compound & case & method & remark & result \\
\hline
the reaction CHCO* → CH* + CO* on Co(0001) & - & RPBE//rev-vdW-DF2 & not checked against measurements & energy of reaction with all species adsorbed separately -0.51 eV \\
reaction RuCp2* → Ru(Cp)* + (Cp)* on Al-terminated RuAl(100) & - & optB88-vdW//rev-vdW-DF2 & this method puts whole depositions too far uphill & energy of reaction with all species adsorbed separately -1.99 eV \\
otherwise clean Ge(001)-2×1 in which one C atom replaces the first atom's dimer partner & reaction Cl* + H* → HCl(g) (recombinative desorption) at neighbouring atoms of two dimers in one row (Ge-Cl and Ge-H), surface supercell of 2.56 nm² & rev-vdW-DF2//r2SCAN+rVV10 & not checked against measurements; its electronic state is in doubt & ΔE to the non-interacting products (reaction energy) 1.27 eV; ΔEr to the adsorbed product state, prior to desorption 1.17 eV \\
methylated amorphous SiO2 with 2.8 × 10¹⁴ Si-CH3/cm² and 1.4 × 10¹⁴ OH/cm² (SiOCH model) & reaction Mo(C6H6)2 → Mo(C6H6)* + C6H6, supercell area of 1.45 nm² & rev-vdW-DF2//r2SCAN+rVV10 & not checked against measurements; a structure isn't fully relaxed; one patch of a glass that a learned potential made; the slab may have a lower form & reaction energy between isolated reactants and isolated products 2.23 eV \\
the reaction CH3CHCH2* → CH2CHCH2* + H* on Si-terminated PtSi(011) (axes b < a < c) & - & RPBE//rev-vdW-DF2 & not checked against measurements & energy of reaction with all species adsorbed separately 0.14 eV \\
Si(100)-(2×1), with one F on each dimer atom & etch step (*Si)2(*SiF)Si• + PF5(g) → (*Si)2(*SiF)SiF + PF4(g) (the dangling bond taking F from PF5), 1.18 nm² cell & HSE06-D3(BJ)//r2SCAN+rVV10 with a ωB97M-V cluster correction & not checked against measurements & ΔE (separated reactants → separated products) -0.09 eV \\
the reaction CH2CHCCH* → CH2CHCC* + H* on Al/Rh-terminated RhAl(110) & - & rev-vdW-DF2 & not checked against measurements & energy of reaction with all species adsorbed separately 0.42 eV \\
the reaction CH2C(O)CHC(CH2)O* → CH2C(O)CHC(CH)O* + H* on Rh(111) & - & RPBE//rev-vdW-DF2 & not checked against measurements & energy of reaction with all species adsorbed separately 0.38 eV \\
the reaction N2H4* → 2 NH2* on Mo(110) precovered with 1.7 PhEt per nm² & 1.75 nm² cell, PhEt: ethylbenzene & RPBE//rev-vdW-DF2 & not checked against measurements; the search may have missed a lower arrangement of the layer & energy of reaction with all species adsorbed separately -2.67 eV \\
OH-terminated amorphous Al2O3 (7.2 OH nm⁻²) & reaction [C5H7O2]* + WCl5 → Cl* + [C5H7O2]WCl4* at a full inhibitor layer of acetylacetone (enol) (bound by Hacac + OH* → C5H7O2* + H2O; 3.6 per nm²), less one molecule per cell,, supercell area of 1.11 nm² & r2SCAN+rVV10 & not checked against measurements; a surface atom is drawn up, over an unknown barrier; includes a rearrangement of the surface; one patch of a glass that a learned potential made; the slab has a lower form & ΔE_rxn (separated reactants → adsorbed products) -1.39 eV \\
reaction Ti(N(CH3)2)2Cl* → Ti(N(CH3)2)2* + Cl* on Al-terminated γ-TiAl(110) & - & r2SCAN+rVV10//rev-vdW-DF2 & this method puts whole depositions too far uphill; the energy of spin polarization is rev-vdW-DF2's; the slab's lower magnetic state isn't used & energy of reaction with all species adsorbed separately 0.55 eV \\
the reaction SiFI3* → SiFI2* + I* on Ni/Si-terminated NiSi(111) & - & r2SCAN+rVV10//rev-vdW-DF2 & not checked against measurements & energy of reaction with all species adsorbed separately -1.94 eV \\
surface decomposition of SiCl2F2* to SiClF2* + Cl* on the Si termination of Mo3Si(110) & - & rev-vdW-DF2 & not checked against measurements & energy of reaction with all species adsorbed separately -1.06 eV \\
BH2OH* → BH2* + OH* on W(110) & - & optB88-vdW//rev-vdW-DF2 & not checked against measurements & energy of reaction with all species adsorbed separately -0.17 eV \\
conversion of adsorbed CHCHCHCCHCO and adsorbed oxygen into adsorbed CCHCHCCHCO and adsorbed OH on Ir(111) & - & rev-vdW-DF2 & not checked against measurements & energy of reaction with all species adsorbed separately 0.29 eV \\
CCC(C)O* → CCO* + C2* on Ru(10-11) & - & r2SCAN+rVV10//rev-vdW-DF2 & not checked against measurements & energy of reaction with all species adsorbed separately -0.61 eV \\
amorphous Si3N4 surface with 4.3 NH2 nm⁻² and 4.3 NH nm⁻² & reaction [C2H3O2]* + MoO2Cl2 → Cl* + [C2H3O2]MoO2Cl at a full inhibitor layer of acetic acid (bound by AcOH + NH2* → C2H3O2* + NH3; 4.3 per nm²), supercell area of 1.16 nm² & HSE06-D3(BJ)//r2SCAN+rVV10 & not checked against measurements; its edge-sharing tetrahedra may be unusually reactive; one patch of a glass that a learned potential made; the slab has a lower form & reaction energy between isolated reactants and isolated products 0.42 eV \\
otherwise clean Ge(001)-2×1 in which one Sn atom replaces the first atom's dimer partner & reaction H* + H* → H2(g) (recombinative desorption) at neighbouring atoms of two dimers in one row (Ge-H and Ge-H), surface supercell of 2.56 nm² & RPBE//r2SCAN+rVV10 & not checked against measurements & ΔE to the non-interacting products (reaction energy) 0.51 eV; ΔEr to the adsorbed product state, prior to desorption 0.54 eV; energy needed to release the adsorbed product into the gas phase -0.03 eV \\
aminated monoclinic HfO2(001), with 3.8 bridging NH2 and 3.8 bridging OH per nm² & etch step *Hf + *OH + HF(g) + H2O(g) → *Hf-F + H2O(g) + H2O(g) (HF turning OH into H2O, with H2O as the proton's relay), cell area 1.06 nm² & HSE06-D3(BJ)//r2SCAN+rVV10 & not checked against measurements; other bonds change too; the surface is metastable, as it has a lower form & ΔE (separated reactants → separated products) -0.25 eV; energy of reaction from the isolated reactants to the adsorbed products, without desorption -1.81 eV; total desorption energy of both gaseous products 1.55 eV \\
elementary step *HBr → *Br + *H on the Si-terminated (110) surface of Mo5Si3 & - & RPBE//rev-vdW-DF2 & not checked against measurements & energy of reaction with all species adsorbed separately -1.81 eV \\
surface reaction TiCl3_ad → TiCl2_ad + Cl_ad on Si-precovered, Si-terminated C54-TiSi2(111) (13.2 Si_ad nm⁻²) & A = 1.36 nm² & rev-vdW-DF2 & this method puts whole depositions too far uphill; the surface itself rearranges; an adsorbed state may be short-lived; the search may have missed a lower arrangement of the layer & energy of reaction with all species adsorbed separately -0.09 eV \\
SiCH3* → CH3* + Si* on the Co/Si-terminated CoSi(100) surface & - & r2SCAN+rVV10//rev-vdW-DF2 & not checked against measurements; the slab's lower magnetic state isn't used & energy of reaction with all species adsorbed separately 0.23 eV \\
the reaction MoO(NH)Cl2* → Mo(NH)Cl2* + O* on Mo/N-terminated β-Mo2N(001) & - & RPBE//rev-vdW-DF2 & this method puts whole depositions too far uphill & energy of reaction with all species adsorbed separately 1.06 eV \\
reaction TiCpCl2* + AlH(CH3)2Cl* → TiHCpCl2* + Al(CH3)2Cl* on Al-terminated Al3Ti(110) & - & optB88-vdW//rev-vdW-DF2 & this method puts whole depositions too far uphill; an adsorbate has partly split & energy of reaction with all species adsorbed separately 0.08 eV \\
reaction NiCp(NO)* → Ni(cyclo[CCHCHCHCH])(NO)* + H* on Ni-terminated δ-Ni2Si(100) (axes b < a < c) & - & r2SCAN+rVV10//rev-vdW-DF2 & this method puts whole depositions too far uphill & energy of reaction with all species adsorbed separately 0.90 eV \\
reaction TiCp(NH)* → Ti(NH)* + (Cp)* on N/Ti-terminated TiN(100) & - & rev-vdW-DF2 & this method puts whole depositions too far uphill & energy of reaction with all species adsorbed separately 1.91 eV \\
bare Cu(111) & reaction [C2H3O2]* + AlMe3 → Me* + [C2H3O2]AlMe2* (AlMe3 = trimethylaluminium) at a full inhibitor layer of acetic acid (bound by AcOH → C2H3O2* + ½ H2; 6.7 per nm²), 1.48 nm² cell & r2SCAN+rVV10 & not checked against measurements & ΔE_rxn (separated reactants → adsorbed products) -1.65 eV \\
a-SiCN:H with 39 at.% H (modeled as Si36N22C28H54) & reaction Si-N + HCl → Si-Cl + H-N of one molecule with one Si-N bond, at one 1.79 Å bond picked for a low product and as typical, with the attacked Si bonded to 4 N, and the leaving N to 3 Si at angles of 112° and 127° to the bond & r2SCAN on r2SCAN+rVV10 geometries & the same calculation in r2SCAN+rVV10 missed its lab check on reaction energies; the glass is a bond-switching model & ΔrE relative to the infinitely separated molecule and glass, negative if exoergic -1.47 eV \\
SiI2N(CH3)2* dissociation to N(CH3)2* and SiI2* on the silicon-terminated hexagonal MoSi2(10-11) surface & - & optB88-vdW//rev-vdW-DF2 & not checked against measurements; the surface itself rearranges & energy of reaction with all species adsorbed separately -0.37 eV \\
(0001) face of 4H-SiC with a single hydrogen atom on every outermost silicon & reaction Si-H* + BuSH → Si-SBu* + H2 (BuSH = butanethiol), supercell area of 0.98 nm² & ωB97M-V//r2SCAN+rVV10 & not checked against measurements; on the hexagonally stacked one of this polytype's two terraces & ΔE_rxn (separated reactants → adsorbed products) -0.59 eV; reaction energy between isolated reactants and isolated products -0.53 eV; energy cost of desorbing the volatile by-product 0.06 eV \\
elementary step C2H6* → C2H5* + H* at the Hf/N-terminated (100) surface of HfN & - & r2SCAN+rVV10//rev-vdW-DF2 & not checked against measurements; the program warned about an electronic state & energy of reaction with all species adsorbed separately -0.48 eV \\
the reaction CH3CH2CH3* → CH3CH2CH2* + H* on N-terminated ε-TaN(10-11) & - & RPBE//rev-vdW-DF2 & not checked against measurements & energy of reaction with all species adsorbed separately -0.59 eV \\